Formula & Symmetry & System & Functional & Remark & Result & experimental value \\
\hline
NbRuCoTi & F$\bar{4}$3m & - & PET-OMat-S (machine-learned potential) & not the ground state & Hill shear modulus 53.93 GPa; Hill Young's modulus E$_H$ 147.9 GPa; C11 247.0 GPa; C12 163.8 GPa; C44 64.14 GPa; ν$_{VRH}$ 0.371 & - \\
AgSbS2 & Pma2 & - & rev-vdW-DF2 & - & mass per unit volume 5.591 g/cm3; nearest-neighbor distance averaged over all atoms 2.503 angstrom; cell parameter a 5.489 angstrom; lattice parameter b 5.503 angstrom; lattice parameter c 5.777 angstrom; average distance from the S site to its first coordination shell 2.617 angstrom & AgSbS2 (miargyrite, C2/c): density 5.25 g/cm³ \\
CaI2 & Pnma & - & DFT (PBEsol) & - & electron effective mass 0.74 mₑ & - \\
WPt2Se4Te2 & Cm & - & BEEF-vdW & doubtful: it includes the strain energy of another functional's geometry & heat of formation -0.18 eV atom⁻¹ & - \\
Ti$_3$HfO & Pm$\bar{3}$m & - & hybrid DFT (HSE06) & - & min. optical phonon freq. at Γ (imag. as negative) 158.1 cm-1 & - \\
MgZn$_3$Se$_4$ & P3m1 & using the MgZn$_3$S$_4$ cell parameters & DFT (PBEsol) & - & hole effective mass (harmonic mean over directions) 0.341 mₑ & - \\
WMoSSe$_3$ & P2$_1$/m & - & r2SCAN+D3(BJ) & - & hole effective mass (harmonic mean over directions) 0.854 mₑ & - \\
Zn$_7$Cu & Fmmm & -4.5% equibiaxial strain in (010) & DFT (r2SCAN) & - & total energy per atom referenced to zero strain 29.05 meV per atom; mean biaxial stress (tension positive) -8.982 GPa & - \\
CuGeF$_4$ & C2/c & under an applied pressure of 3 GPa & hybrid DFT (HSE06) & - & calculated band gap 3.04 eV & - \\
YbNbO4 & I41/amd & - & DFT (PBEsol) & without LO-TO splitting & highest optical phonon frequency at Γ 913 cm-1 & - \\
GeTiO3 & I4/m & - & SevenNet-0 (machine-learned potential) & doubtful: it relaxed to a cell whose proportions differ from the given one's by over 8%; without LO-TO splitting & highest optical phonon frequency at Γ 826 cm-1 & - \\
TiAu$_4$ & I4/m & under uniaxial strain of +1.5% in the [100] direction & HISS & - & volume per atom 16.8 Å³ per atom & - \\
RuNi$_2$Al$_3$ & P$\bar{3}$m1 & - & MACE-MPA-0 (machine-learned potential) & - & C44 57.45 GPa; ν$_{VRH}$ 0.331; longitudinal wave speed c$_L$ in a polycrystal 6.386 km s⁻¹; transverse elastic wave velocity in the polycrystal 3.208 km s⁻¹; Debye temperature derived from elastic moduli 459.7 K & - \\
Pt$_3$Ni$_5$ & I$\bar{4}$m2 & - & DFT (r2SCAN) & - & magnetic moment 0.65 Bohr magnetons per atom & - \\
Ta$_6$HfRu & Pmmm & - & MACE-MPA-0 (machine-learned potential) & - & volume per atom 17.9 Å³ per atom & - \\
Hg2Zn5S7 & R3m & - & PET-OMAD-S (machine-learned potential) & - & bulk elastic modulus 69 GPa & - \\